At the r2SCAN+rVV10 level, tetragonal HfO₂:Lu,Ta (P42/nmc, 3.12% Lu and 3.12% Ta relative to all cations) (fully relaxed, single Hf₃₀LuTaO₆₄ SQS) (remark: not checked against measurements) shows a calculated band gap (counting any defect levels) of 4.36 eV.
At the DD-PBE0 on r2SCAN+rVV10 geometries level, perovskite BaTiO3 ((111) film at -2% biaxial strain, space group R3m) (remark: not checked against measurements) shows a calculated band gap of 3.64 eV.
According to LDA, a 5-layer stack of MoS2 in AbA CaC AbA CaC AcA stacking (sites lettered from the bottom, anions in capitals) (remark: not checked against measurements) has a calculated band gap of 0.80 eV.
At the r2SCAN+rVV10 level, perovskite SrTiO3 with 1 Ba for Sr in 4 formula units ((110) film at -2% biaxial strain, space group Pmm2) (remark: not checked against measurements; for one orientation of the dopants; its symmetry isn't settled) shows a calculated band gap of 2.31 eV.
According to HSE06 on r2SCAN+rVV10 geometries, anatase TiO2 with 4 Ta for Ti and 1 Ti vacancy in 16 formula units (lowest arrangement found, stress-free, space group P-4m2) (remark: not checked against measurements) has a calculated band gap of 3.50 eV.
According to HSE06, wurtzite Al₀.₇₅Sc₀.₂₅N co-doped with Mg (8.33% of cation sites) and Hf (8.33% of cation sites) (fully relaxed, single Al₂₈Sc₁₂Hf₄Mg₄N₄₈ SQS) (remark: this method missed its lab check) has a calculated band gap (counting any defect levels) of 3.66 eV.
According to r2SCAN, monoclinic (P21/c) HfO2 with Sn on 3.12% of the cation sites and uncompensated vacancies on 3.12% of the O sites (stress-free, one quasi-random Hf31SnO62 cell) (remark: not checked against measurements) has a calculated band gap (counting any defect levels) of 2.07 eV.
At the PBEsol level, wurtzite Al₀.₆₇Sc₀.₃₃N co-doped with Mg (4.17% of cation sites) and Ti (4.17% of cation sites) (fully relaxed, single Al₂₈Sc₁₆Ti₂Mg₂N₄₈ SQS) (remark: the same calculation in HSE06 missed its lab check) shows a calculated band gap (counting any defect levels) of 2.57 eV.
According to DD-PBE0 on r2SCAN+rVV10 geometries, a perovskite (CaTiO₃)_8 cell with 1 Ca missing and Ta occupying 2 of the Ti positions (energetically preferred among sampled configurations, mechanically free, P1 structure) (remark: not checked against measurements) has a calculated band gap of 4.03 eV.
At the HSE06 on r2SCAN+rVV10 geometries level, Pca21-phase HfO₂ with tin on 6.25% of its cation sites and charge-uncompensated vacancies on 3.12% of its O sites (stress-free, single Hf₃₀Sn₂O₆₂ special quasirandom structure, collective polarization reversal through the nonpolar tetragonal intermediate) (remark: the tetragonal structure is distorted) shows a calculated band gap (at the transition state) of 3.94 eV.
At the rev-vdW-DF2 level, monolayer H-WSTe (S-W-Te from bottom to top) on monolayer MoSe₂ with AbA BaB stacking (stacking listed bottom to top, anions in uppercase, layers strained to a common in-plane lattice constant) (remark: not checked against measurements) shows a calculated band gap of 0.64 eV.
According to PBEsol, Zn-doped, O-deficient anatase TiO₂ (1 Zn_Ti + 1 V_O in 12 f.u.) (most stable ordering identified (Cm), optimized at zero stress) (remark: not checked against measurements) has a calculated band gap of 2.46 eV.